{"compound": "LiZrTiRe", "space_group": "F-43m", "method": "the learned potential PET-MAD, at its own relaxed structure and not DFT's", "volume in a learned potential, at its own relaxed structure [Å³ per atom]": 16.41, "formation energy in a learned potential, at its own relaxed structures [eV per atom]": -0.157, "energy above rivals in a learned potential, at its own relaxed structures [meV per atom]": 111}
{"compound": "Ba3CrTe5", "space_group": "P6_3/mcm", "method": "the learned potential PET-OMATPES, at its own relaxed structure and not DFT's", "volume in a learned potential, at its own relaxed structure [Å³ per atom]": 34.28, "formation energy in a learned potential, at its own relaxed structures [eV per atom]": -1.576, "energy above rivals in a learned potential, at its own relaxed structures [meV per atom]": 45}
{"compound": "CaTi4N6", "space_group": "Pmmm", "method": "the learned potential PET-MAD, at its own relaxed structure and not DFT's", "volume in a learned potential, at its own relaxed structure [Å³ per atom]": 13.19, "formation energy in a learned potential, at its own relaxed structures [eV per atom]": -1.588, "energy above rivals in a learned potential, at its own relaxed structures [meV per atom]": 102}
{"compound": "LiAlF4", "space_group": "P3", "method": "the learned potential PET-MAD, at its own relaxed structure and not DFT's", "volume in a learned potential, at its own relaxed structure [Å³ per atom]": 9.62, "formation energy in a learned potential, at its own relaxed structures [eV per atom]": -3.589, "energy above rivals in a learned potential, at its own relaxed structures [meV per atom]": 70}